DFT results

r2SCAN-D4//ωB97X-D3(BJ) run on TiBr4 + CH3OH → Ti(CH3O)Br3 + HBr (gas-phase protonolysis) (remark: the same calculation in ωB97M-V missed its lab check on transition metals' reaction enthalpies) finished: H(products) − H(reactants) at 298 K = -18.6 kJ mol⁻¹
PBE0-D3(BJ) run on gas-phase reaction SiH3(NEt2) → SiH4 + EtN=CHMe (remark: not checked against measurements) finished: molar enthalpy of reaction, Δ_rH_m, at 298 K = 119.0 kJ mol⁻¹, ΔS(298 K, 1 bar) for the reaction = 147 J/(mol K)
ωB97M-V//PBE0-D3(BJ) run on gas-phase reaction Ti(C5Me5)(OtBu)3 → Ti(C5Me5)(OH)(OtBu)2 + Me2C=CH2 (remark: not checked against measurements) finished: molar enthalpy of reaction, Δ_rH_m, at 298 K = 68.2 kJ mol⁻¹, ΔrG (298 K, 1 bar) = 9 kJ mol⁻¹, ΔrG (500 K, 1 bar) = -33 kJ mol⁻¹, ΔrG (700 K, 1 bar) = -75 kJ mol⁻¹
r2SCAN-D4//PBE0-D3(BJ) run on gas-phase reaction PbEt4 → PbHEt3 + C2H4 (remark: not checked against measurements) finished: molar enthalpy of reaction, Δ_rH_m, at 298 K = 104.6 kJ mol⁻¹